Simulation summary

Compound	Theory	Remark	E$_{step}$ − E$_{terrace}$ (adatom at the lower step edge) [eV]
single Rh adatom at an A-type step on Rh(111) with Mg in every other edge site	PBEsol	the adatom is metastable, as it's lower once it enters or rearranges the surface; the added element's arrangement is assumed	-1.194
stepped Mo(110) surface with a single Ir adatom at a close-packed step	PBEsol	-	-0.419
a single Au adatom at a close-packed step of Cu(100)	PBEsol	-	-0.361